SrMgO2 (Pnma, #62) was studied in DFT-PBE, where its electron band mass equals 0.36 m_e.